Simulation summary

PtSBr2 (P21/m) (-2% equibiaxial strain in (100)) was studied in rVV10, where its lowest optical phonon frequency at Γ (imaginary shown as negative) equals 36.29 cm^-1.